Simulation summary

Q: What does r²SCAN give for the (311) face of MnFeB [Fmmm]?
A: The electron work function is 4.44 eV.

Task: estimate the r²SCAN result for the (111) face of YPd [Cmcm].
Answer: electron work function 3.35 eV

Task: estimate the LDA result for the (312) surface of SrCa2Cu2ZnSi3 [Cmcm].
Answer: electron work function 3.87 eV

Q: What does r2SCAN+rVV10 give for the (11-20) face of LaSi2 [P6/mmm]?
A: The electron work function is 3.56 eV.

Q: What does r²SCAN give for the (112) surface of Ni6RuZn [P4/mmm]?
A: The electron work function is 4.91 eV.

Task: estimate the LDA result for the (0001) face of CoIr2 [P63/mmc].
Answer: electron work function 5.84 eV

Q: What does r²SCAN give for the (100) face of B1 LaAs?
A: The electron work function is 3.79 eV.

Task: estimate the r2SCAN+rVV10 result for the (140) face of VMnP [P-62m].
Answer: electron work function 4.24 eV

Task: estimate the r²SCAN result for the (10-11) face of Ir3B [P63/mmc].
Answer: electron work function 5.38 eV

Q: What does r²SCAN give for the (10-12) face of Ti2TaB6 [R-3m]?
A: The electron work function is 4.39 eV.

Q: What does r²SCAN give for the (112) face of MnFeCo2 [P4/mmm]?
A: The electron work function is 4.12 eV.

Q: What does r2SCAN+rVV10 give for the (10-10) face of SrIn2P2 [P63/mmc]?
A: The electron work function is 3.29 eV.

Task: estimate the r2SCAN+rVV10 result for the (100) face of IrSb3 [Im-3].
Answer: electron work function 4.64 eV

Task: estimate the r2SCAN+rVV10 result for the (02-21) face of NiPdSb2 [P-3m1] (no spin).
Answer: electron work function 4.77 eV

Q: What does r²SCAN give for the (110) face of CaNd2Os3Si9 [Cmmm]?
A: The electron work function is 3.39 eV.

Q: What does r²SCAN give for the (001) face of CaIr2Si2 [I4/mmm]?
A: The electron work function is 2.12 eV.